DFT results

- O vacancy in the vicinity of the a-InGaZnO4/a-SiO2 interface, 6.4 Å into the amorphous InGaZnO4 from interface 1, at a site bonded to 1 Ga + 1 In + 1 Zn: DFT-HSE06 (remark: one site in one model) net spin moment, q = 0 0.00 Bohr magnetons, shortest Ga–Zn separation across the vacancy, charge state 0 2.88 Å
- C on Si's site near the interface of SiO2 on the polar faces of 4H-SiC, 5.8 Å into the 4H-SiC from interface 1, the Si face, (0001), of 4H-SiC against SiO2, at a site bonded to 4 C: DFT-HSE06 (remark: one site in one model) net spin moment, q = 0 0.00 Bohr magnetons, length of the shortest bond formed by the C atom, with C, in the 0 charge state 1.615 Å, intrinsic atomic orbital charge, C atom, q = 0 0.09 e
- V_O + S near the interface of a-Al2O3 on a-InGaZnO4, 0.4 Å into the amorphous Al2O3 from interface 2: DFT-HSE06 (remark: one site in one model; the defect moves or rebonds away from this site) net spin moment, q = +3 1 Bohr magnetons, S–O bond length, the shortest bond of the S atom, in charge state +3 1.617 Å, intrinsic atomic orbital charge, S atom, q = +3 0.55 e, largest atomic Hirshfeld spin population, on S, charge state +3 0.58 Bohr magnetons
- regular Si-Si bond with added N near the interface of nitrided SiO2 on Si(001), 1.2 Å into the Si from interface 1: DFT-HSE06 (remark: one site in one model) net spin moment, q = 0 1 Bohr magnetons, N–Si bond length, the shortest bond of the N atom, in charge state 0 1.631 Å, intrinsic atomic orbital charge, N atom, q = 0 -1.01 e, largest atomic Hirshfeld spin population, on N, charge state 0 0.32 Bohr magnetons